{"formula": "Ru7Ni3", "sg": "Amm2", "case": "-1.6% biaxial strain in the (100) plane", "xc": "GGA-PBE", "V/N [Å3/atom]": 12.7}
{"formula": "Na3PS2Se2", "sg": "Cc", "case": "P1 order", "xc": "GGA-PBEsol", "V/N [Å3/atom]": 22.3}